When B substituting for Si at the (101) twin boundary in C54 TiSi2 (most stable site, one solute atom per 0.80 nm², with a the shortest axis and c the longest) is calculated with r²SCAN, the nearest Si neighbour distance from the B solute is 2.32 Å, the nearest Ti neighbour distance from the B solute is 2.41 Å, the q_Bader of the B solute is -0.98 e and the B solute Voronoi volume is 12.4 Å³.
When the CH₃ adlayer on the Sc/Si-terminated ScSi(010) surface (c < a < b) (1.16 nm² cell) is calculated with rev-vdW-DF2 (remark: the surface itself rearranges; at best metastable in rev-vdW-DF2; the program warned about an electronic state), the work function at a coverage of 12.0 per nm² is 4.48 eV and the mean Bader charge per adsorbate at 12.0 per nm² is -0.62 e.